Computed values

crystal, space group, system, functional, remark, result
rhombohedral SrW6S8, R-3, -, DFT (r2SCAN), doubtful: the cell's symmetry or starting geometry may have kept it from a lower structure, cell parameter a 9.299 Å; lattice constant c 11.60 Å
triclinic ReSi5N8, P1, long dopant–dopant distance, PET-OMat-S (machine-learned potential), doubtful: the cell isn't fully relaxed, E_int of the pair (< 0 for attraction) 0.305 eV